1. PdAl$_{2}$ (Fm$\bar{3}$m), (110) facet, 14.6 Å thick film: rMGGAC near-Fermi-level density of states (DOS, window half-width ≈ 0.2 eV) 0.372 states/eV per atom
2. LaNbO$_{4}$ (lanthanum niobate) (I4$_{1}$/a), Al replacing Nb, substitution level 1/8: HSE06 (remark: doubtful: the run may have ended in a false, metastable or unconverged electronic or spin state) substitutional energy 6.26 eV
3. Ba$_{2}$AuCu (Pmc2$_{1}$): optPBE-vdW near-Fermi-level density of states (DOS, window half-width ≈ 0.4 eV) 0.676 states/eV per atom
4. Pb$_{2}$CdSn$_{2}$S$_{5}$ (R$\bar{3}$m), (11$\bar{2}$0) facet, 8.1 Å thick film: PBEsol CBM depth below vacuum 3.52 eV
5. ZnInNO (Pmc2$_{1}$), (010) facet, 11.6 Å thick film: HISS+SOC CBM depth below vacuum 4.84 eV
6. In$_{3}$Ga$_{4}$AlSb$_{8}$ (Pm), neutral In on the Ga site (site 4 of 4), vs. pure elements, 32 atoms/cell: PET-OMat-S (machine-learned potential) defect formation energy 0.09 eV
7. La$_{2}$PtGa (P2$_{1}$/m), (010) facet, 8.6 Å thick film: PET-MAD-S 1.6 (machine-learned potential) specific surface energy 0.97 J m⁻²
8. CsPO$_{2}$H$_{2}$ (Pnma), (010) facet, 9.9 Å thick film: HSE06 specific surface energy 0.13 J m⁻²